- amorphous ternary oxide containing gallium and zinc in a mole ratio of 2 to 1, Ga atom (neighbours O at 1.78, 1.87, 1.94 and 1.95 Å; nearest metal Ga at 2.84 Å; 3.63 Å from the defect) at an O vacancy (charge +2; the missing O was bonded to 3 Ga; nearest metals Ga at 2.3 Å, Ga at 2.4 Å, Ga at 2.7 Å, Zn at 2.9 Å and Ga at 3.1 Å): HSE06 on r²SCAN geometries (remark: such values missed their lab check; a learned potential made the glass; includes a lasting rearrangement of the glass) gallium-71 quadrupolar coupling C_Q -30.4 MHz, η (EFG) 0.71
- amorphous ternary oxide containing indium and zinc in a mole ratio of 2 to 1, Zn atom (bonded to 4 O at 1.88 to 1.99 Å), defect-free quenched configuration #7: LAK on r²SCAN geometries (remark: such values missed their lab check; a learned potential made the glass) ⁶⁷Zn quadrupole coupling constant (C_Q) -21.8 MHz
- diffusion of the interstitial Al along the Σ5 (210)[001] symmetric tilt grain boundary in rock-salt TiN: DFT (r2SCAN) (remark: not checked against measurements) migration energy along [001] 0.53 eV
- gas-phase dissociative ionization e⁻ + SiCl3(hfac) → SiCl2(hfac) + Cl⁺ + 2 e⁻, hfac: hexafluoroacetylacetonato: B2GP-PLYP-D3(BJ)//ωB97X-D3(BJ) (remark: not checked against measurements) thermochemical threshold at 0 K 15.36 eV